Computed values

compound & space group & case & functional & remark & result \\
\hline
GeO2 on Ge(001) & - & Ge atom (bonded to 1 O at 1.80 Å and 2 Ge at 2.59 to 2.62 Å; 0.0 Å from the defect's centre; 0.3 Å into the Ge from the interface) at a Ge dangling bond (backed by two Ge and one O) (charge -1; 0.3 Å into the Ge from the interface) in a stack & HSE06 ΔSCF & atoms' shifts narrowly missed their lab check; one small model of the interface & Ge 2p XPS chemical shift from the mean binding energy inside the defect-free germanium -0.68 eV \\
the gas-phase insertion WO2Cl2 + GeH2 → WO2(GeH2Cl)Cl & - & - & transition-state theory with Eckart tunneling on PBE0-D3(BJ)//ωB97X-D3(BJ) & the same calculation in ωB97M-V missed its lab check on rates; in ωB97M-V at 300 °C it's limited by collisions, so only an upper bound; overstated, as the saddle lies below the reactants; may be far slower at low pressure & log10 of the bimolecular rate constant in cm³/(molecule·s) at 100 °C (high-pressure limit) -9.5; log10 of the bimolecular rate constant in cm³/(molecule·s) at 200 °C (high-pressure limit) -9.5; log10 of the bimolecular rate constant in cm³/(molecule·s) at 300 °C (high-pressure limit) -9.4; log10 of the bimolecular rate constant in cm³/(molecule·s) at 400 °C (high-pressure limit) -9.4 \\
(100) face of β-ZrF$_4$ & - & reaction Zr* + F* + H2O(g) → Zr(OH)* + HF(g) at a top Zr atom (originally bonded to 6 F), surface area of 1.54 nm² per cell & r²SCAN+rVV10 & not checked against measurements & reaction energy for uptake of the ligand 0.27 eV \\
the reaction Mo(N(CH3)2)2* → Mo(N(CH3)2)* + N(CH3)2* on Si-terminated Mo5Si3(110) & - & - & rev-vdW-DF2 & this method puts whole depositions too far uphill & ΔE of reaction with adsorbates at infinite separation -0.45 eV \\
amorphous In-Zn mixed oxide with a molar In-to-Zn ratio of 5:1 & - & In atom (with a share of the trapped electrons; neighbours O at 2.11, 2.18 and 2.20 Å; nearest metal Zn at 2.90 Å; 1.57 Å from the defect) at an O vacancy (charge 0; the missing O was bonded to 2 In and 2 Zn; nearest metals In at 1.6 Å, Zn at 1.9 Å, In at 2.2 Å, Zn at 2.7 Å and In at 3.8 Å) & HSE06 ΔSCF on r²SCAN geometries & not checked against measurements; a learned potential made the glass; it may ionize in a larger cell & In 3d core-level binding energy shift relative to the In average in the defect-free film -0.21 eV \\
H segregated at the Σ5 (310)[001] symmetric tilt grain boundary in fcc Al & - & Al substitutional site, 0.3 Å off the boundary plane, 1 solute/1.01 nm² & r²SCAN & this method missed its lab check; the solute relaxes over 1 Å off that site & segregation energy relative to an interstitial site in bulk Al (negative = favorable segregation) -0.01 eV \\
the reaction Ru(acac)2(CO)2* → Ru(CH3C(O)CHC(CH2)O)(acac)(CO)2* + H* on Ru(10-15) precovered with 10.6 B per nm² & - & 1.69 nm² cell, acac: acetylacetonate & optB88-vdW//rev-vdW-DF2 & the same calculation in rev-vdW-DF2 missed its lab check on clean surfaces' barriers; the surface itself rearranges; the search may have missed a lower arrangement of the layer & forward barrier E$_a$,fwd, referenced to the adsorbed reactant 0.51 eV \\
Cr segregated at the Σ5 (310)[001] symmetric tilt grain boundary in fcc Ir & - & Ir substitutional site, 2.9 Å off the boundary plane, 1 solute/0.94 nm² & r²SCAN & this method missed its lab check & E$_{seg}$ relative to a substitutional site in bulk Ir (negative if bound) 0.07 eV \\
bilayer of GaSe-type Ga2SeTe (Se-Ga-Ga-Te from the bottom) in AbbA CbbC stacking & - & atomic planes listed from the bottom, A/B/C for anions and a/b/c for cations & HSE06-D3(BJ) on r²SCAN+rVV10 geometries & not checked against measurements & Δφ (electrostatic potential in vacuum, above minus below) 652.6 mV \\
O vacancy–H complex near the amorphous Al$_2$O$_3$/bixbyite In$_2$O$_3$(001) interface & - & 5.2 Å into the a-Al$_2$O$_3$ from interface 1 & TASK & one site in one model; one charge is only metastable; the passivant doesn't stay bonded at the defect; the defect moves or rebonds away from this site; includes a wider rearrangement of the stack; its depth differs with its charge; the same calculation in HSE06 missed its lab check & charge-transition level (+3/+2) above the valence band edge of bixbyite In$_2$O$_3$ 5.57 eV \\
GaF$_3$(01$\bar{1}$2) plus one GaF$_3$ unit & - & ligand transfer F* + HCl → Cl* + HF, which hands Cl to the added Ga atom (originally bonded to 6 F), surface area of 2.01 nm² per cell & RPBE//r²SCAN+rVV10 & r2SCAN+rVV10 missed its lab check on barriers; a barrierless path may exist; a surface atom is also pulled from its site; the product has a lower form; the saddle may be that of another motion & overall activation energy with desorption included, taken as the largest climb from any state to a later one 0.69 eV \\
o-phase Hf$_{0.5}$Zr$_{0.5}$O$_2$ MIM stack (TiN(111) electrodes, O excess of 5.6 atoms nm⁻²) & - & O atom (bonded to 2 Ti at 2.02 Å and 2 Zr at 2.08 to 2.80 Å; 2.3 Å from the defect's centre; 1.4 Å outside the electrode's outer plane that the polarization points away from) at interstitial F (2.1 Å into the orthorhombic Hf0.5Zr0.5O2 from the electrode's outer plane that the polarization points away from) in a stack & LAK ΔSCF on r²SCAN geometries & atoms' shifts narrowly missed their lab check; one small model of the interface; the oxide has a head-to-head domain wall & O 1s BE shift vs. the same atom without the defect -0.75 eV \\
clean TiN(100) & - & surface Ti atom (bonded to 5 N, and to Cl of the adsorbate; 0.1 Å above the adsorbate-free surface's top heavy atom) beside the adsorbed product of the step TaCl5 → TaCl4* + Cl*, coverage = 0.86/nm2 & PBEsol ΔSCF on r²SCAN+rVV10 geometries & its lab check passed, but had no case like this; the product may have lower forms & binding energy offset of the titanium 2p3/2 photoemission peak from the substrate's own peak 0.45 eV \\
zinc-blende gallium arsenide & F$\bar{4}$3m & Te substitutional on As neighboring a H interstitial (Te$_{\mathrm{As}}$–H$_{\mathrm{i}}$), minimum-energy configuration at every charge state & HSE06 & - & relaxation volume ΔV$_{rel}$ of the 0 charge state 15.1 Å³; biaxial strain coefficient of the formation energy, (001) plane, tensile strain positive, charge state q = 0 -78 meV/%; dE_f/dε for uniaxial stress ∥ [110] (ε > 0 in tension, q = 0, min. over orientations) -40 meV/%; strain derivative of the defect formation energy for uniaxial stress along [110] (tensile strain positive), charge state 0, maximum over defect orientations -37 meV/% \\
otherwise H-terminated 3C-SiC(001)-(2×1) surface & - & reaction F* + H* → HF(g) (recombinative desorption) at the two atoms of one dimer (Si-F and Si-H), A = 1.52 nm² per surface cell & HSE06-D3(BJ)//r²SCAN+rVV10 & r2SCAN+rVV10 missed its lab check on barriers; no saddle was found & activation barrier 4.33 eV \\
amorphous oxide with a metal composition of In:Ga:Zn = 2:3:1 & - & Ga atom (bonded to 4 O at 1.85 to 1.95 Å), melt-quench model no. 7, without defects & LAK on r²SCAN geometries & such values missed their lab check; a learned potential made the glass & nuclear quadrupole coupling constant C_Q of ⁷¹Ga -25.8 MHz \\
monoclinic hafnium oxide & P2$_1$/c & Y substitutional on Hf neighboring a Cu interstitial (Y$_{\mathrm{Hf}}$–Cu$_{\mathrm{i}}$), charge +1, spin 1/2, about C1 symmetry, nucleus: O with 1 Cu at 1.91 Å and 3 Hf at 2.13 to 2.19 Å, 1.91 Å from the atom with the most spin & DD-PBE0 on HSE06 geometries & - & isotropic hyperfine interaction with the oxygen-17 nucleus -32.4 MHz; A$_{dip}$(¹⁷O) (A∥ = A$_{iso}$ + 2A_dip) -17.2 MHz; ¹⁷O nuclear quadrupole coupling e²Qq/h -3.24 MHz; atomic spin population (Voronoi partitioning) 0.094 electrons \\
β-Si3N4(10-10) with 4.5 NH2 and 4.5 NH per nm² & - & surface Si atom (bonded to 3 N, and to O of the adsorbate; 1.8 Å below the adsorbate-free surface's top heavy atom) beside reacted O3 (split into H2NO (with NH2 from the slab, with no bond to the surface) and O2 (on Si)), coverage 0.76 per nm² & HSE06 ΔSCF on r²SCAN+rVV10 geometries & its lab check passed, but had no case like this; other products may be lower & BE(Si 2p3/2) relative to E$_{vac}$ of the surface prior to adsorption (single-line experimental calibration) 105.89 eV; binding energy offset of the silicon 2p3/2 photoemission peak from the substrate's own peak 0.29 eV \\
clean W(110) surface & - & C atom (in C5H13O2Si; bonded to 2 H and 2 C) of reacted Si(nPr)(OMe)3 (split into C5H13O2Si (on W) and CH3O (on W)), coverage = 0.67/nm2 & PBEsol ΔSCF on r²SCAN+rVV10 geometries & its lab check passed, but had no case like this; other products may be lower; a charge-transfer final state, so the main line may lie higher & BE(C 1s) relative to the Fermi edge with single-line experimental calibration 284.99 eV \\
clean Si(111)-(2×2) with adatoms & - & reaction GeH3C4H9(g) → GeH2C4H9* + H* (dissociative adsorption; GeH2C4H9 goes to the Si adatom and H to the Si rest atom) at an adatom and the nearest rest atom (bare Si and bare Si), A = 1.54 nm² per surface cell & r²SCAN+rVV10 & - & Ge-Si internuclear distance across the new bond in the optimized product structure 2.39 Å; H-Si internuclear distance across the new bond in the optimized product structure 1.50 Å \\
amorphous In-Ga-Zn oxide (In:Ga:Zn = 1:4:1) & - & O atom (bonded to 2 Ga and 1 Zn; 2.80 Å from the defect) at an O vacancy (charge +2; the missing O was bonded to 2 Ga and 1 Zn; nearest metals Zn at 2.0 Å, Ga at 2.4 Å, Ga at 3.0 Å, Zn at 3.5 Å and In at 3.6 Å) & LAK on r²SCAN geometries & such values missed their lab check; a learned potential made the glass & C_Q(¹⁷O) 4.56 MHz \\
α-Al$_2$O$_3$ (0001) (hydroxylated, bridging OH: 15.3 nm⁻²) & - & Al atom (in C4H10AlO4; bonded to 2 O, and to 3 O of the surface) of the adsorbed product of the step O-AlMe(OiPr)* + O3 → O-Al(OiPr)(OOOMe)* (earlier: AlMe2(OiPr) monomer binds at O-H and loses Me as CH4), coverage = 0.73/nm2 & HSE06 ΔSCF on r²SCAN+rVV10 geometries & its lab check passed, but had no case like this; its calibration, in a metal, may not carry over; the product may have lower forms & BE(Al 2p3/2) relative to E$_{vac}$ of the surface prior to adsorption (single-line experimental calibration) 77.80 eV \\
beta-gallium oxide & - & Li substitutional on Ga neighboring a N substitutional on O (Li$_{\mathrm{Ga}}$–N$_{\mathrm{O}}$), charge +2, spin 1/2, on the Ga site with 4 O at a mean 1.84 Å and the O site with 3 Ga at a mean 1.87 Å, about C1 symmetry, nucleus: O with 1 N at 1.33 Å and 2 Ga at 2.17 to 2.22 Å, 1.33 Å from the atom with the most spin & DD-PBE0 on HSE06 geometries & - & isotropic hyperfine interaction with the oxygen-17 nucleus -28.7 MHz; A$_{dip}$(¹⁷O) (A∥ = A$_{iso}$ + 2A_dip) -31.9 MHz; ¹⁷O nuclear quadrupole coupling e²Qq/h -13.0 MHz; atomic spin population (Voronoi partitioning) 0.172 electrons \\
Pt(CH$_2$CHCH$_2$)$_2$ adsorbate on Pt(111) & - & - & detailed balance with unit sticking on optB88-vdW//rev-vdW-DF2 & the same calculation in rev-vdW-DF2 missed its lab check on binding energies & log₁₀ of the desorption rate coefficient in s⁻¹ at 200 °C -15.8; log₁₀ of the desorption rate coefficient in s⁻¹ at 300 °C -9.8; log₁₀ of the desorption rate coefficient in s⁻¹ at 400 °C -5.6 \\
α-cristobalite SiO2(101) with 4.9 single silanols per nm² & - & O atom (in C5H15N2O3Sn; bonded to O and Sn) of the adsorbed product of the step O-SnMe(NMe2)2* + O3 → O-Sn(NMe2)2(OOOMe)* (earlier: SnMe(NMe2)3 binds at O-H and loses NMe2 as HNMe2), coverage 0.61 per nm² & HSE06 ΔSCF on r²SCAN+rVV10 geometries & its lab check passed, but had no case like this; the product may have lower forms; less sure, as electrons probably drifted into a level that the hole pulls down & BE(O 1s) relative to E$_{vac}$ of the surface prior to adsorption (single-line experimental calibration) 538.37 eV; binding energy offset of the oxygen 1s photoemission peak from the substrate's own peak 0.42 eV \\
dimerized Ge(100) (2×1) fully covered by OH/H pairs, one per dimer, with the OH groups in line along one side of the row & - & Mg atom (in C5H5Mg; bonded to 5 C, and to 2 O of the surface) of the adsorbed product of the step O-H* + MgCp2 → O-Mg(C5H5)* + CpH, coverage = 0.78/nm2 & HSE06 ΔSCF on r²SCAN+rVV10 geometries & its lab check passed, but had no case like this; its calibration, in a metal, may not carry over; the product may have lower forms & BE(Mg 2p3/2) relative to E$_{vac}$ of the surface prior to adsorption (single-line experimental calibration) 55.15 eV \\
zinc-blende Si$_{0.5}$Ge$_{0.5}$ & - & Nb substitutional on Si (Nb$_{\mathrm{Si}}$), an ordered alloy, charge 0, spin 1/2, about D2d symmetry, nucleus: Si with 4 Ge at 2.39 to 2.40 Å, 7.85 Å from the atom with the most spin, mean of 8 alike & DD-PBE0 on HSE06 geometries & the isotropic part lacks core polarization & isotropic ²⁹Si hyperfine parameter A$_{iso}$ -1.41 MHz; anisotropic HF interaction constant b for ²⁹Si (defined by A∥ = a + 2b) 0.10 MHz \\
thermal ALD of Ni2Al3 from the amidinate Ni(iPr-amd)2 with successive AlCl3 and H2 doses, on the (10-11) face of Ni2Al3 terminated by Al & - & doses: 10 Pa for 2 s then 100 Pa for 10 s then 100 Pa for 10 s, with 5 s purges, iPr-amd: N,N'-diisopropylacetamidinate & a mean-field microkinetic model on optB88-vdW//rev-vdW-DF2 (worse than guessing on published processes) & this model missed its lab check; the precursor already loosens a ligand as it lands; the model has no sink for the precursor's carbon, so any that stays limits growth; saturation is unsure, as dense layers rebuild the surface; no growth of Ni2Al3, with solid AlN favoured; that may be false, as this functional puts deposition too far uphill; not yet steady & net Al GPC at 300 °C -0.014 atoms/nm²; net Ni GPC at 300 °C -0.0084 atoms/nm² \\
hydroxylated monoclinic ZrO2(001), with 7.5 bridging OH per nm² & - & reaction O-H* + AlCl3 → O-AlCl2* + HCl (first ligand exchange), 1.07 nm² cell & HSE06-D3(BJ)//r²SCAN+rVV10 & r2SCAN+rVV10 missed its lab check on barriers; a higher saddle may lie on the way; a lower path may exist & barrier height referenced to the adsorbed state 0.99 eV; transition-state energy relative to the separated reactants -2.01 eV; ΔE‡_rev (referenced to an intermediate) 1.07 eV; overall reaction barrier, maximum energy rise from any state to a subsequent state, including product desorption 0.99 eV \\
bare rutile SnO2(110) & - & ordered monolayer of the carboxylic acid C7HF5O2 (R-COOH → RCOO* + H*, R = pentafluorophenyl, H* on a surface anion), 3.11 molecules per nm², 2 per cell & rev-vdW-DF2 & sensitive to the slab's thickness & ⟨N$_{bonds}$⟩ (molecule–surface) 1.5 per molecule; mean bond length between adsorbate O and surface Sn 2.17 Å \\
reaction cyclo[C(CH$_3$)(SiCl$_3$)CHCHCHCH]* → (MeCp)* + SiCl$_3$* on Sc/Si-terminated ScSi(010) (axes c < a < b) & - & - & harmonic transition-state theory on RPBE//rev-vdW-DF2 & the path may rise further; the barrier may be far too high, as the path may not begin at the reactant's lowest pose; only an estimate, as no saddle converged & log10(k$_{rev}$/s⁻¹) at 300 °C, per site at unit coverages -17.2; log10 of the reaction probability per gas-surface collision at 300 °C -9.3 \\
rhombohedral perovskite lanthanum aluminate & - & Mg substitutional on Al neighboring a N substitutional on O (Mg$_{\mathrm{Al}}$–N$_{\mathrm{O}}$), charge +4, C1 symmetry, local vibrational mode: the highest of 4 found about its light atoms, mainly a stretch of O-N & r²SCAN & its lab check passed, but had no case like this & harmonic wavenumber ν̃ 1181 cm-1; harmonic vibrational frequency with the defect's ¹⁴N replaced by ¹⁵N 1158 cm-1; ω$_{harm}$ (¹⁶O→¹⁸O, one O at 1.29 Å from defect N) 1160 cm-1 \\